DFT results

Sr3Mg2Zn7 (C2/m) / r2SCAN+SOC / calculated band-gap energy 0.00 eV
Li$_3$AlGa$_2$O$_6$ (Cm) / HSE / volume per atom 10.6 Å³/atom
chalcopyrite silver aluminum ditelluride, Ti substituting for Ag, 1 in every 8 substituted / GGA-PBEsol / net spin magnetization integrated over the cell 2.926 μ_B / maximum spin magnetic moment on a single atom 1.728 μ_B
CsH$_4$AlO$_2$F$_4$ (C2/c) / HSE06+SOC / calculated maximum gap around the Fermi energy 8.568 eV / calculated HOMO-LUMO gap 8.568 eV
stannite-type CuZn$_2$InS$_4$ / HSE / lattice parameter a 5.486 Å / unit cell dimension c 11.02 Å
TiCu$_4$ (Pnma) / r2SCAN+D3(BJ) / average DOS within approximately ±0.4 eV of the Fermi level 0.384 states/eV per atom
(110)-oriented MgPt$_2$Al surface (P4/mmm), thickness t = 4.1 Å / GGA-PBEsol / WF 4.47 eV
stibnite diantimony trisulfide, 2D form, 2 monolayers / rev-vdW-DF2 / electron effective mass 0.27 m_e
InAl$_3$PAs$_3$ (P3m1), neutral Al-on-In antisite, 32-atom simulation cell, with respect to the elemental phases / r2SCAN+D3(BJ)-ATM / defect formation energy -0.76 eV
UNi2As2 (P4/nmm), (100) surface, 6.2 Å film / GGA-PBEsol / average DOS within approximately ±0.2 eV of the Fermi level 1.873 states/eV per atom / spin polarization near E$_F$ 65.85 % / maximum spin magnetic moment on a single atom 2.067 μ_B
(11$\bar{2}$0)-oriented BaMoSbO$_6$ surface (P312), thickness t = 5.4 Å / PBEsol+DMFT (remark: doubtful: the cell's symmetry or starting geometry may have kept it from a lower structure) / calculated band-gap energy 0.00 eV
CdZnO2 (Pna21) / r²SCAN / lattice parameter a 5.895 Å / b lattice parameter 6.891 Å / unit cell dimension c 5.452 Å
SrSnGe (P3m1), Bi substituting for Sn, 1 in 9 / AM05 (remark: doubtful) / substitution energy 0.37 eV
Ir (I4/mmm), As substituting for Ir, 1 in 36 / r²SCAN / substitution energy 1.46 eV
ZrTiI4, neutral Zr vacancy in a sheet, 36-atom cell, from the pure elements / r²SCAN / defect formation energy 0.30 eV
Ag$_2$Cu$_5$Al$_5$ (P3m1) / HSE / average DOS within approximately ±0.4 eV of the Fermi level 0.258 states/eV per atom